DFT results

We ran PBEsol ΔSCF on HSE06 geometries on a Si atom (bonded to 3 C at 1.90 to 1.95 Å and 1 Si at 2.51 Å; 1.9 Å from the defect's centre; 3.2 Å into the 4H-SiC from the interface at the Si face (0001) of 4H-SiC) at a C vacancy (charge -2; 1.3 Å into the 4H-SiC from the interface at the Si face (0001) of 4H-SiC) in a stack of SiO2 on the polar faces of 4H-SiC (remark: atoms' shifts narrowly missed their lab check; one small model of the interface; the frozen core made Si's shifts 12% too large in test molecules) and found that its Si 2p core-level shift relative to the mean binding energy inside defect-free 4H-SiC is -1.69 eV, its initial-state contribution to the Si 2p core-level shift relative to the mean line position inside defect-free 4H-SiC is -1.41 eV and its total minus initial-state Si 2p core-level shift, both referenced to the mean line inside defect-free 4H-SiC is -0.28 eV.